DFT results

An O atom (of a hydroxyl; neighbours Ga at 1.95 Å (which has 4 O), In at 2.33 Å (6 O), In at 2.34 Å (6 O); H at 0.978 Å; 0.98 Å from the defect) at an O vacancy holding two H (charge +2; as one H on metal and a hydroxyl; the missing O was bonded to 4 In; nearest metals In at 2.1 Å, In at 2.2 Å, In at 2.5 Å, In at 2.6 Å and Ga at 3.6 Å) in amorphous In-Ga oxide (In:Ga = 2:1) was studied in r2SCAN ΔSCF (remark: a learned potential made the glass; without the cell's charged background, about 0.2 eV higher per unit of positive charge), where its O 1s binding energy relative to the average for oxygen in the defect-free film equals 1.89 eV.
Within r2SCAN ΔSCF, the magnesium–niobium complex (MgZr–NbZr) in monoclinic zirconium oxide (charge -1, atom: O with 1 Nb at 1.85 Å, 1 Mg at 2.11 Å and 1 Zr at 2.22 Å, 1.9 Å from the defect) (remark: such values missed their lab check) is found to have a ΔEB(O 1s) relative to the same site in the perfect lattice of 0.18 eV, an O 1s core-level binding energy shift relative to the average over O sites in the perfect crystal of -0.04 eV, an initial-state O 1s binding-energy shift with respect to the corresponding site in the pristine crystal of 0.36 eV and a final-state term of the O 1s CLS (referenced to the equivalent site in the defect-free bulk) of -0.18 eV.
Within HSE06 ΔSCF, an O atom (bonded to 2 Ge at 1.72 to 1.81 Å with an angle of 117°; 2.5 Å from the defect's centre; 3.2 Å into the amorphous GeO2 from the interface) at an O dangling bond (backed by one Ge) (charge -1; 4.4 Å into the amorphous GeO2 from the interface) in a stack of structural model 2 of GeO2 on (001)-oriented Ge (remark: atoms' shifts narrowly missed their lab check; one small model of the interface) is found to have an O 1s BE shift vs. the same atom without the defect of -1.72 eV.
An O atom (of a hydroxyl; neighbours In at 2.30 Å (which has 6 O), In at 2.31 Å (6 O); H at 0.975 Å; 0.98 Å from the defect) at interstitial H (charge -1; as a hydroxyl; nearest metals In at 2.7 Å, In at 2.8 Å, Zn at 2.9 Å, In at 3.2 Å and In at 3.3 Å) in amorphous In-Ga-Zn oxide (In:Ga:Zn = 10:1:1) was studied in r2SCAN ΔSCF (remark: a learned potential made the glass; it may ionize in a larger cell; metals trap two of the electrons, and in HSE06 such forms are almost never as stable as charge +1; without the cell's charged background, about 0.2 eV higher per unit of positive charge), where its O 1s binding energy relative to the average for oxygen in the defect-free film equals 0.90 eV.
Within r2SCAN ΔSCF, the O atom (of those within 4 Å) whose 1s level changes most at interstitial H (charge -1) in amorphous In2O3 (remark: not checked against measurements; a learned potential made the glass; without the cell's charged background, about 0.2 eV higher per unit of positive charge; some sites aren't minima in HSE06; some sites include a lasting rearrangement of the glass; most sites probably have a lower form) is found to have an avg. ΔBE(O 1s) (28 sites, vs. mean O BE of the defect-free film) of -0.30 eV, an O 1s core-level binding energy shift relative to the O average in the defect-free film (minimum over 28 sites) of -0.85 eV, a shift in O 1s core-electron binding energy (ΔCEBE) from the O average of the film without defects, maximum of 28 sites of 0.35 eV, a site-averaged O 1s CLS in 3-fold indium coordination (10 sites, site BE minus mean O BE in the defect-free film) of -0.53 eV and a site-averaged O 1s CLS in 4-fold indium coordination (18 sites, site BE minus mean O BE in the defect-free film) of -0.18 eV.
Within LAK ΔSCF on r2SCAN geometries, an O atom (neighbours Ga at 1.84 Å (which has 5 O), Ga at 1.89 Å (5 O), Ga at 2.01 Å (6 O)) in amorphous 1:4:1 indium-gallium-zinc oxide (defect-free, quenched sample 3) (remark: not checked against measurements; a learned potential made the glass) is found to have an O 1s binding energy relative to the average for oxygen in the defect-free film of -0.41 eV.
An O atom (bonded to Ru, and to Si of the surface; one of 4 alike) of intact adsorbed RuO4 on bare CoSi2(111) slab whose topmost trilayer is Si–Co–Si (coverage 0.91 per nm²) was studied in RPBE ΔSCF on r2SCAN+rVV10 geometries (remark: not checked against measurements; partly dissociated, with a bond stretched by over 18%; may be in another magnetic state; at best metastable, as a reacted form is lower; a bond of the surface opens), where its O 1s BE shift (after adding the work function of the surface without adsorbates, reference: O attached to Ru in RuO4 vapor) equals -5.00 eV.
Within PBEsol ΔSCF on r2SCAN geometries, the sulfur–yttrium complex (SO–YHf) in monoclinic hafnium dioxide [P21/c] (charge +1, on the O site with 3 Hf at 2.04 to 2.14 Å, atom: O with 1 S at 1.71 Å, 2 Hf at 2.12 to 2.52 Å and 1 Y at 2.23 Å, 1.7 Å from the defect) (remark: such values missed their lab check) is found to have a ΔEB(O 1s) relative to the same site in the perfect lattice of 1.92 eV and an O 1s core-level binding energy shift relative to the average over O sites in the perfect crystal of 1.69 eV.
Within HSE06 ΔSCF on r2SCAN geometries, the calcium–germanium complex (CaY–GeY) in cubic yttrium(III) oxide [Ia-3] (charge 0, on the Y site with 6 O at 2.25 to 2.33 Å, atom: O with 1 Ge at 1.80 Å, 2 Y at 2.48 Å and 1 Ca at 2.62 Å, 1.8 Å from the defect) (remark: such values missed their lab check) is found to have an O 1s BE shift vs. pristine crystal of 0.87 eV.
Within HSE06 ΔSCF, an O atom (bonded to 2 Al at 1.79 to 1.98 Å and 1 Zr at 2.04 Å; 4.8 Å from the defect's centre; 0.2 Å into the amorphous Al2O3 from the interface) at an O vacancy (charge 0; 0.9 Å into the amorphous Al2O3 from the interface) in a stack of amorphous ZrO2 on amorphous Al2O3 (remark: atoms' shifts narrowly missed their lab check; one small model of the interface; includes a wider rearrangement of the stack) is found to have an O 1s BE shift vs. the same atom without the defect of 0.15 eV.
The aluminum–oxygen complex (AlB–ON) in hexagonal boron nitride (at the measured lattice, charge -1, atom: O with 2 B at 1.43 Å and 1 Al at 1.91 Å, part of the defect) was studied in HSE06 ΔSCF on r2SCAN geometries (remark: such values missed their lab check), where its O 1s core-level binding energy shift relative to substitutional O on the N site in charge state +1 equals -3.70 eV.
An O atom (bonded to 3 Hf at 2.09 to 2.19 Å; 3.1 Å from the defect's centre; 4.6 Å into the amorphous HfO2 from the interface) at an O vacancy (charge +2; 6.4 Å into the amorphous HfO2 from the interface) in a stack of amorphous HfO2 on single-layer WSe2 was studied in PBEsol ΔSCF on HSE06+D3(BJ) geometries (remark: atoms' shifts narrowly missed their lab check; one small model of the interface; includes a wider rearrangement of the stack; an unsure alignment; atoms move off their sites; the defect has rebonded away from its first site), where its O 1s chemical shift from the average binding energy in the bulk-like region of the amorphous HfO2 in the absence of the defect equals 0.53 eV, its oxygen 1s chemical shift excluding final-state screening, referred to the average photoemission line inside the amorphous HfO2 film without the defect equals 0.58 eV and its final-state relaxation component of the oxygen 1s photoemission shift from the average line inside the amorphous HfO2 before the defect is introduced equals -0.05 eV.